| Crystal | Symmetry | Case | Method | Result |
|---|---|---|---|---|
| monoclinic HfO2 | - | Sn_{Hf}–Ti_{Hf} pair | HSE06 hybrid DFT | binding energy (positive if they attract) (Fermi level at the host's own trapped hole's level) 0.03 eV; binding energy (positive if they attract) (Fermi level at mid-gap) 0.04 eV; binding energy (positive if they attract) (Fermi level at the conduction band's bottom) -0.53 eV; binding energy (positive if they attract) (between neutral defects) 0.04 eV |
| monoclinic O2Zr | - | Ca_{Zr}–Ge_{Zr} pair | HSE06 hybrid DFT | binding energy (positive if they attract) (Ca_Zr(-2) + Ge_Zr(0) → Ca_Zr–Ge_Zr(-2)) 0.43 eV; binding energy (positive if they attract) (Ca_Zr(-2) + Ge_Zr(-2) → Ca_Zr–Ge_Zr(-4)) -0.45 eV |
| zinc-blende CSi | - | B_{Si}–O_{C} pair | HSE06 hybrid DFT | binding energy (positive if they attract) (Fermi level at the valence band's top) 2.08 eV; binding energy (positive if they attract) (Fermi level at mid-gap) 2.48 eV; binding energy (positive if they attract) (Fermi level at the conduction band's bottom) 2.12 eV; binding energy (positive if they attract) (between neutral defects) 3.95 eV |
| wurtzite AlN | P6_3mc | Y_{Al}–H_{i} pair | r2SCAN meta-GGA | binding energy (positive if they attract) (Y_Al(0) + H_i(+1) → Y_Al–H_i(+1)) 0.79 eV; binding energy (positive if they attract) (Y_Al(0) + H_i(-1) → Y_Al–H_i(-1)) 0.45 eV |